Simulation summary

compound & symmetry & case & theory & remark & result \\
\hline
adsorbed NF₃ on clean InP(110) & - & associative (non-dissociative) adsorption at 0.68 nm⁻² & HSE06-D3//r2SCAN+rVV10 & the same calculation in r2SCAN+rVV10 missed its lab check; at best metastable, as a reacted form is lower in r2SCAN+rVV10 & adsorbate binding energy Eb (more negative = stronger binding) -0.22 eV \\
the reaction CH3* → CH2* + H* on Co/Si-terminated CoSi2(110) & - & - & optB88-vdW//rev-vdW-DF2 & the same calculation in rev-vdW-DF2 missed its lab check & energy barrier for the surface reaction from the adsorbed initial state 0.70 eV \\
wurtzite AlN with Ca on 8.33% of the cation sites and Ti on 8.33% of the cation sites & - & (0001) film at 0% biaxial strain, one quasi-random Al40Ca4Ti4N48 cell, lowest unconstrained path found for polarization reversal in 48 formula units & DFT (PBEsol) & not checked against measurements & energy barrier to polarisation reversal, ΔEb 78.5 meV per formula unit \\
gallium mononitride (GaN) & #186 & ordered substitutional alloy with Mg occupying 1/8 of the Ga sites, wurtzite, charge-neutral Ga₇MgN₈ supercell, space group P3m1, uniaxial tension along [0001], other stress components relaxed & r2SCAN meta-GGA & run without spin, though a magnetic state lies lower at the highest stress; on a coarse k-mesh that may miss the band edges & bandgap between the highest occupied and lowest unoccupied states at the maximum of the r2SCAN stress–strain curve (zero if the guest species contributes free carriers) 0.00 eV \\